First-principles data

Calculations on FrRbTiCl6 (No. 216) (using the FrCsTiCl6 cell parameters) with r²SCAN yield an avg. NN distance r_NN of 2.655 Å and a mean distance between the rubidium site and the 12 closest atoms of 3.697 Å.

Calculations on CsAlS2 (No. 15) (+2.4% uniaxial deformation along [010], cell otherwise fixed) with r²SCAN yield an avg. NN distance r_NN of 2.624 Å, a minimum first-shell distance around Cs of 3.726 Å and a d_max from Cs to its first coordination shell of 3.820 Å.

With r²SCAN, we obtain for YRhTe (No. 216) (-2.4% biaxial strain parallel to (111), zero out-of-plane strain) an avg. NN distance r_NN of 2.760 Å, a minimum first-shell distance around Te of 2.759 Å and a d_max from Te to its first coordination shell of 2.808 Å.

Calculations on PdPtSe2 (No. 47) (using the PdPtS2 cell parameters) with r²SCAN yield an avg. NN distance r_NN of 2.325 Å and a mean distance between the selenium site and the 4 closest atoms of 2.327 Å.